Simulation summary

At the transition-state theory on HSE06-D3(BJ)//r²SCAN+rVV10 level, the reaction O-H* + LaCp3 → O-La(C5H5)2* + CpH (LaCp3 = tris(cyclopentadienyl)lanthanum) at a full inhibitor layer of aniline (bound by aniline + OH* → C6H6N* + H2O; 4.2 per nm²) on a-HfO₂ slab with 6.7 surface OH per nm² (at a gas pressure of 10 Pa, in a 1.19 nm² simulation cell) (remark: not checked against measurements; a surface atom is drawn up, over an unknown barrier; an unconfirmed saddle; one patch of a glass that a learned potential made; with estimated vibrations) shows a lg(k/s⁻¹) for the reaction starting from the adsorbed state, 250 °C of -16.8.